Simulation summary

threefold-coordinated As with a dangling bond (bonded to one Al, one Ga and one In) near the interface of Al2O3 on As-terminated (001) In0.5Ga0.5As, 1.0 Å into the In0.5Ga0.5As from interface 2, the lower As-terminated (001) face of In0.5Ga0.5As against Al2O3, total charge -1, reaction: As-H + H in a bond of the channel → bare As + H2 | r²SCAN (remark: one path at one site in one model; the bonds that change differ from those named; an end point may not be fully relaxed; the products have a lower arrangement; only H's modes are counted, with one too many at the saddle; not checked against measurements) | zero-point correction to the forward barrier (with hydrogen) -0.057 eV | zero-point correction to the forward barrier (with deuterium) -0.040 eV | zero-point correction to the reverse barrier (with hydrogen) -0.034 eV | zero-point correction to the reverse barrier (with deuterium) -0.024 eV | zero-point correction to the reaction energy (with hydrogen) -0.023 eV | zero-point correction to the reaction energy (with deuterium) -0.016 eV
amorphous oxide of In and Ga in the atomic ratio 1:5, O atom (bonded to 1 In and 2 Ga; to 1 In and 3 Ga without the defect; 2.46 Å from the defect) at an O vacancy (charge +2; the missing O was bonded to 1 In and 2 Ga; nearest metals Ga at 2.5 Å, In at 2.7 Å, In at 3.4 Å, Ga at 3.6 Å and Ga at 3.7 Å) | LAK on r2SCAN geometries (remark: such values missed their lab check; a learned potential made the glass; includes a lasting rearrangement of the glass) | quadrupole coupling C_Q of ¹⁷O 5.01 MHz
In1 P1 [F-43m], In PKA, bonded to 4 P, 144-atom cell at 0 K, kicked about 3° off [-1-1-1], 68° from pointing at a bonded neighbour, on a line that passes 2.2 Å from the P atom 4.4 Å ahead | r2SCAN molecular dynamics (remark: not checked against measurements; may be off, as a trajectory didn't conserve energy well; from the kinematics of one head-on collision with a free atom) | minimum H ion energy to give the threshold recoil (for any lasting damage) 301 eV | minimum He ion energy to give the threshold recoil (for any lasting damage) 79.9 eV | minimum B ion energy to give the threshold recoil (for any lasting damage) 33.1 eV | minimum F ion energy to give the threshold recoil (for any lasting damage) 21.3 eV | minimum Ar ion energy to give the threshold recoil (for any lasting damage) 13.6 eV | minimum As ion energy to give the threshold recoil (for any lasting damage) 10.9 eV
elementary step HI* → H* + I* on the Si-terminated CoSi2(111) surface bearing 7.2 pre-adsorbed I per nm², 1.12 nm² cell | harmonic transition-state theory on optB88-vdW//rev-vdW-DF2 (remark: the same calculation in rev-vdW-DF2 missed its lab check on clean surfaces' barriers) | log10 of the forward rate constant in s⁻¹ (200 °C) 12.0 | log10 of the forward rate constant in s⁻¹ (300 °C) 12.1 | log10 of the forward rate constant in s⁻¹ (400 °C) 12.2 | log10 of the backward rate constant in s⁻¹ (300 °C, per site at unit coverages) 8.4 | log10 of the reaction probability per collision from the gas (300 °C, if the layer doesn't block it) 0.0
hydroxyl-covered (0001) face of hexagonal La2O3 with an areal density of 10.0 OH nm⁻², reaction OH* + H2O2 → OOH* + H2O (surface group's replacement), 1.20 nm² cell | r2SCAN+rVV10 (remark: not checked against measurements; a higher saddle may lie on the way; the barrier may be largely the molecule's release from another site; the product isn't quite the equation's) | activation barrier (from the adsorbed state) 0.45 eV | transition-state energy (relative to the separated reactants) -0.86 eV | reverse barrier (from the adsorbed products) 0.00 eV | overall barrier (largest rise from any state to a later one, desorption included) 0.92 eV
HCHO* → HCO* + H* on Rh(111) with 2.5 Me-amd per nm², 1.57 nm² cell, Me-amd: N,N'-dimethylacetamidinate | r2SCAN+rVV10//rev-vdW-DF2 (remark: not checked against measurements; the slab's lower magnetic state isn't used) | reaction energy (each species adsorbed separately) -0.61 eV
a-SiC:H (42 at.% H, Si40C44H60), reaction Si-C + HBr → Si-Br + H-C of one molecule with one Si-C bond, at one 1.9 Å bond picked for a low transition state, with the attacked Si bonded to 4 C, and the leaving C to 4 Si at angles of 84°, 104° and 136° to the bond, at the transition state | r2SCAN+rVV10 (remark: the glass is a bond-switching model; the highest of 2 saddles) | distance from the attacked Si to the leaving C 2.76 Å | distance from the attacked Si to the molecule's Br 2.98 Å | distance from the molecule's Br to the transferred H 2.33 Å | distance from the leaving C to the transferred H 1.11 Å
[Ti(C6H6O7)(OH)(H2O)2] (solvent: water), distorted octahedral, doublet, ligand bound by 1 alcohol OH and 2 carboxyl O, protonated at carboxyl O and coordinated alcohol O; ligand, in any protonation state: citrate | ωB97M-V/SMD//B3LYP-D4 with no outer waters | intrinsic atomic orbital charge on Ti 1.35 e | intrinsic atomic orbital charge on the citrate ligand -1.30 e | intrinsic atomic orbital charge on the hydroxide ligand -0.42 e | mean intrinsic atomic orbital charge per water ligand 0.18 e | intrinsic atomic orbital charge on the most positive H 0.441 e | spin population on Ti 0.98
rutile SnO2 [P42/mnm], interstitial Fe atom (Fe_i), charge +2, 4 unpaired electrons, no free-carrier scattering, 1e20 defects/cm³ | HSE06 (partly with r2SCAN force constants) + T-matrix and Boltzmann transport (remark: the same calculation in r2SCAN missed its lab check on dopants that give free carriers; the defect's scattering is probably a little low; leaves out scattering by the defect's spin or reorientation) | mean phonon-defect scattering rate from the force-constant change alone (1.5 THz) 2.5 ns⁻¹ | mean phonon-defect scattering rate from the force-constant change alone (2 THz) 10 ns⁻¹ | mean phonon-defect scattering rate from the force-constant change alone (3 THz) 70 ns⁻¹ | mean phonon-defect scattering rate from the force-constant change alone (4 THz) 84 ns⁻¹ | mean phonon-defect scattering rate from the force-constant change alone (6 THz) 100 ns⁻¹ | mean phonon-defect scattering rate from the force-constant change alone (8 THz) 130 ns⁻¹
α-Al2O3, substitutional Cd impurity at the Al site (Cd_Al), charge 0, spin 1/2, about C1 symmetry, nucleus: O with 3 Al at 1.83 to 1.95 Å and 1 Cd at 2.23 Å, 2.67 Å from the atom with the most spin | r2SCAN on HSE06 geometries (remark: in a test radical the isotropic part was over 25% off the all-electron value) | isotropic ¹⁷O hyperfine coupling a -8.82 MHz | axial ¹⁷O hyperfine coupling b (A∥ = a + 2b) -11.3 MHz
amorphous InGaZnO4 with a surface OH density of 6.9 nm⁻², Zr atom (in Cl2Zr; bonded to 2 Cl, and to 3 O of the surface) of the adsorbed product of the step O-H* + O-ZrCl3* → (O)2ZrCl2* + HCl (earlier: ZrCl4 binds at O-H and loses Cl as HCl), coverage 0.86 per nm² | r2SCAN+rVV10 (remark: one small patch, and a learned potential made the glass; the surface is metastable, as it has a lower form; the product may have lower forms) | shortest bond length Zr-Cl 2.38 Å | longest bond length Zr-Cl 2.58 Å | shortest bond length Zr-O (to the surface) 1.88 Å | longest bond length Zr-O (to the surface) 2.43 Å | height above the adsorbate-free surface's top heavy atom 0.4 Å
amorphous In-Ga oxide (In:Ga = 3:1), In atom (bonded to 6 O; to 5 O without the defect; 3.27 Å from the defect) at interstitial H (charge -1; as H on metal; nearest metals Ga at 1.6 Å, In at 2.4 Å, In at 3.1 Å, In at 3.3 Å and Ga at 3.6 Å) | LAK on r2SCAN geometries (remark: such values missed their lab check, which had only other elements; a learned potential made the glass; usually not the lowest form at this charge; includes a lasting rearrangement of the glass) | quadrupole coupling C_Q of ¹¹⁵In 274 MHz
amorphous oxide of In and Zn in the atomic ratio 1:5, O atom (neighbours Zn at 1.96 Å (which has 4 O), Zn at 1.99 Å (4 O), Zn at 2.00 Å (4 O), In at 2.12 Å (5 O)), defect-free, quenched sample 5, 1 eV broadening, energy scale calibrated to ZnO's measured peak | r2SCAN with half a core hole (remark: such values missed their lab check; a learned potential made the glass) | onset of the O K-edge absorption (where the cross-section reaches 0.25 Mb) 531.56 eV | centroid of the O K-edge absorption (over 528 to 548 eV) 538.95 eV | peak energy of the O K-edge absorption (1st of 3 peaks) 534.1 eV | peak energy of the O K-edge absorption (2nd of 3 peaks) 535.5 eV | peak energy of the O K-edge absorption (3rd of 3 peaks) 539.3 eV
amorphous oxide of Ga and Zn in the atomic ratio 2:1, Ga atom (bonded to 4 O at 1.84 to 1.89 Å) (the lower in coupling of 2 such), defect-free, quenched sample 4 | r2SCAN with semicore states (remark: such values missed their lab check; a learned potential made the glass) | quadrupole coupling C_Q of ⁷¹Ga 11.0 MHz
HfO2/SiO2 on Si0.5Ge0.5(001) strained to Si, O atom (bonded to 1 Si at 1.64 Å and 1 Hf at 1.96 Å with an angle of 127°; 2.0 Å into the amorphous SiO2 from the SiO2/HfO2 interface nearest the channel's upper face) in a stack | r2SCAN ΔSCF on HSE06 geometries (remark: atoms' shifts narrowly missed their lab check; one small model of the interface; the alloy is an ordered stand-in; a final state kept from drawing electrons into an empty level) | core-level O 1s binding-energy shift (relative to the mean line inside the amorphous SiO2 on the channel's upper face) -0.74 eV
ZrBr2* + H* → ZrBr* + HBr* on Al-terminated D0₂₃-ZrAl3(110) | RPBE//rev-vdW-DF2 | activation barrier from the separately adsorbed reactants 1.83 eV